DFT results

r²SCAN run on an O vacancy with added H near the interface of amorphous Al2O3 on amorphous InGaZn4O7, 0.2 Å into the amorphous InGaZn4O7 from interface 2 (remark: one site in one model; a lower structure may be missing; the passivant doesn't stay bonded at the defect; includes a wider rearrangement of the stack; not checked against measurements) finished: binding energy relative to interstitial H 6.9 Å into amorphous InGaZn4O7, bound positive, Fermi level at the amorphous InGaZn4O7 valence band edge = 0.19 eV, binding energy (positive if bound) relative to interstitial H 6.9 Å into the amorphous InGaZn4O7, Fermi level at mid-gap of amorphous InGaZn4O7 = 0.19 eV, binding energy (positive if bound) relative to interstitial H 6.9 Å into the amorphous InGaZn4O7, Fermi level at the CBM of amorphous InGaZn4O7 = 0.19 eV